First-principles data

DFT-HSE06 gives Y4AgZn (space group P4/mmm, no. 123) (remark: without LO-TO splitting) an ω_max(Γ) of 142 cm^-1.
PET-OMAD-S+D3(BJ) (machine-learned potential) gives Sc2SiGeSe6 (space group R3, no. 146) a G_VRH of 27.47 GPa, a modulus of elasticity (Hill average) of 67.37 GPa, a frequency of the highest optical mode at Γ in the computed cell of 454.0 cm^-1, a ScSiSe3–ScGeSe3 mixing energy (R-3 endmembers as reference) of 1.137 meV/atom and a Voigt-Reuss-Hill Poisson ratio ν_VRH of 0.226.
PET-OMAD-S (machine-learned potential) gives TaP (space group Pnma, no. 62) an atomic volume of 15.8 A^3/atom.
TM gives CaScZn4 (space group Pmmm) a near-Fermi-level density of states (DOS, window half-width ≈ 0.2 eV) of 0.545 states/eV per atom.
DFT-HSE06 gives SiGe (space group Iba2) a formation energy per atom of 0.19 eV atom⁻¹.
r²SCAN+rVV10 gives LuTaN2O (space group Pmc21) a calculated E_g of 1.78 eV.
DFT-HSE06 predicts that Ta5Cr (space group P-3m1) (remark: without LO-TO splitting) has an ω_max(Γ) of 228 cm^-1.
r²SCAN+D3(BJ) gives KRbTl2O2 (space group Cm) (-0.8% biaxial strain in the (010) plane) a total energy per atom referenced to zero strain of 0.517 meV/atom and a mean in-plane normal stress in the tension-positive convention of -0.439 GPa.
HSEsol predicts that ordered Zr0.75Ti0.25O2 (space group P-43m, no. 215) (-0.8% biaxial strain in the (001) plane) has a calculated smallest valence-to-conduction band gap at the same k-point of 5.116 eV.
DFT-HSE06 gives Cu2Rh3Al5 (space group P4/mmm) a calculated E_g of 0.00 eV.
DFT-HSE06 gives YZrNi4Al2 (space group P-6m2, no. 187) an atomic volume of 15.4 A^3/atom.
SevenNet-l3i5 (machine-learned potential) predicts that Pt2Cu3 (space group R-3m, no. 166) (+2.4% biaxial strain in the (0001) plane, other dimensions held) (remark: without LO-TO splitting) has an ω_max(Γ) of 231 cm^-1.
DFT-PBEsol gives B2Ga2Al3P7 (space group R3m, no. 160) a bulk modulus B of 97 GPa.
MACE-MPA-0 (machine-learned potential) predicts that Y2MnV3Al4C2 (space group Fmmm) (remark: not the ground state) has a G_VRH of 73.88 GPa, a modulus of elasticity (Hill average) of 187.1 GPa, a Voigt-Reuss-Hill Poisson ratio ν_VRH of 0.266, a polycrystalline longitudinal sound velocity of 7.079 km/s, an aggregate shear-wave velocity V_S of 3.996 km/s and a Debye temperature from elastic constants of 531.0 K.
DFT (LDA) predicts that CaPdSi (space group P4/nmm, no. 129) has a near-Fermi-level density of states (DOS, window half-width ≈ 0.2 eV) of 0.581 states/eV per atom.
DFT-r2SCAN predicts that In2Ga2AlAs3P2 (space group Cm, no. 8) has a direction-averaged hole mass m_h (harmonic mean) of 0.173 m_e, a frequency of the highest optical mode at Γ in the computed cell of 404.3 cm^-1 and an In2Ga2AlP5–In2Ga2AlAs5 mixing energy (Imm2 endmembers as reference) of 6.650 meV/atom.
DFT-PBEsol gives A15 Ta3Au (+1% biaxial strain in the (001) plane) a minimum optical phonon frequency ω_min at the Γ point (imaginary modes negative) of 68.53 cm^-1.
vdW-DF predicts that Pb6ZnTe7 (space group I4/mmm, no. 139) (remark: doubtful: it includes the strain energy of another functional's geometry) has a formation energy per atom of -0.39 eV atom⁻¹.
DFT (LDA) gives NbNi6Ga (space group P-6m2) a near-Fermi-level density of states (DOS, window half-width ≈ 0.2 eV) of 0.439 states/eV per atom.
DFT-r2SCAN predicts that Cu2Ga2S5 (space group P-3m1, no. 164) (on the lattice of Mn2Ga2S5) (remark: doubtful) has a near-Fermi-level density of states (DOS, window half-width ≈ 0.2 eV) of 0.490 states/eV per atom.
DFT (LDA) gives Na2HgS2 (space group I4/mmm, no. 139) (remark: doubtful) a direction-averaged hole mass m_h (harmonic mean) of 0.835 m_e.
PET-OMat-S (machine-learned potential) gives FeCu2Zn4 (space group I4/mmm, no. 139) a formation energy per atom of 0.08 eV atom⁻¹.
MACE-MPA-0 (machine-learned potential) gives TaCr2N (space group Cmmm) a formation energy per atom of -0.38 eV atom⁻¹.
PET-OMAD-S (machine-learned potential) gives ordered Hf0.5Zr0.5O2 (space group Pmn2_1, no. 31) (+1.5% uniaxial strain along [100]) an atomic volume of 9.9 A^3/atom.